In3 S6 Sb1 (space group P2$_{1}$/m, #11), (010) facet, 7.7 Å film | DFT-HSE06 | conduction band minimum below the vacuum level: 3.98 eV
zinc telluride ZnTe, Cd incorporated on the Zn sublattice (Cd$_\text{Zn}$), 12.5% Cd | DFT-HSE06 | lattice parameter along the a axis: 6.199 Å | avg. dopant–NN distance (4 neighbors): 2.784 Å | per-atom volume change ΔV/V$_{0}$: 2.643 %
Al1 As2 In3 Sb2 (space group C2, #5), Si incorporated on the Al sublattice (Si$_\text{Al}$), 1 in 5 | PET-OMat-S (machine-learned potential) | substitution energy: 0.96 eV
LaNi2Al5 (space group Immm), Mn substituting for Ni, 1 in 8 | DFT-HSE06 (remark: doubtful) | substitution energy: 2.27 eV